Simulation summary

[LAK] orthorhombic CoMo2 (Fmmm): calculated energy gap = 0.00 eV
[r²SCAN0] SnCdO2 (Cm), -1.5% biaxial strain in the (010) plane: calculated minimum direct band gap = 2.937 eV
[PET-OMat-S (machine-learned potential)] rhombohedral Li2GeMoO6 (R-3), under +4.5% shear between [11-20] and [1-100]: E(ε) − E(0) = 6.946 meV per atom, shear stress = 4.980 GPa
[GGA-PBE] tetragonal AgNaO (P4/mmm): c44 = 16.92 GPa, Poisson's ratio ν_H in the Hill approximation = 0.268, longitudinal sound velocity v_l (polycrystalline) = 4.230 km s⁻¹, polycrystalline transverse sound velocity = 2.382 km s⁻¹, Debye characteristic temperature from elastic data = 311.3 K
[AM05] Fe3Pt5 (Pm) (remark: doubtful: it includes the strain energy of another functional's geometry): formation energy = -0.08 eV per atom
[PBE+D3(BJ)] HgZnPI (P3m1): V/N = 27.3 Å³ per atom
[DFT-LDA] ZrMoS4 (P-6m2) (remark: doubtful): electronic density of states near the Fermi level (within about 0.2 eV) = 0.188 states/eV per atom
[GGA-PBEsol] WSSe, two-dimensional structure: calculated energy gap = 1.80 eV
[DFT-LDA] monoclinic ScB2N3 (C2/m), in the AlB2N3 lattice (remark: doubtful: the cells may differ in a second way, such as a distortion that only some of them made, so their differences needn't come from the stated change): calculated energy gap = 1.31 eV
[SevenNet-0 (machine-learned potential)] monoclinic SrCaNi4As4 (C2/m), +2% [100] uniaxial strain: V/N = 17.4 Å³ per atom
[GGA-PBEsol] Y2SiWO8 (I-4), +0.5% uniaxial strain along [001]: E(ε) − E(0) = 0.128 meV per atom, longitudinal stress in uniaxial tension (+) or compression (−) = 0.987 GPa
[r²SCAN] HfV2TiSi8 (Cm): mean distance d_avg of the 10 nearest atoms from the V site = 2.630 angstrom
[PET-OMAD-S (machine-learned potential)] Ta2P3 (Pnma): formation energy = -0.72 eV per atom
[GGA-PBE] Al2GaP2As (P3m1), +2% uniaxial strain along [11-20]: ⟨ε_⊥⟩ = -0.478 %
[GGA-PBEsol] monoclinic ZrPt3Si3Ge (Pm): length of lattice vector a = 5.656 angstrom, b-axis length = 3.826 angstrom, cell length c = 5.938 angstrom, crystallographic density D_x = 10.96 g/cm3, average distance from each atom to its closest neighbor = 2.481 angstrom, ∠(a, c) of the conventional cell = 100.9 °
[MEAM (force field)] MnFe2 (Fmmm), -0.8% biaxial strain in the (010) plane: V/N = 11.8 Å³ per atom